Simulation summary

DFT-r2SCAN gives Ra2GdTaO6 (Fm-3m) an other spins edge below the valence band top of 0.11 eV and an other spins edge above the conduction band bottom of 0.21 eV.
r2SCAN+U gives Li2PbPuBr8 (P-1) an other spins edge below the valence band top of 0.02 eV and an other spins edge above the conduction band bottom of 1.29 eV.
DFT-r2SCAN predicts that BaCu(CO3)F2 (Pbcm) has an other spins edge below the valence band top of 0.32 eV and an other spins edge above the conduction band bottom of 3.63 eV.
DFT-r2SCAN gives Eu6PoO12 (R-3) an other spins edge below the valence band top of 1.25 eV and an other spins edge above the conduction band bottom of 0.67 eV.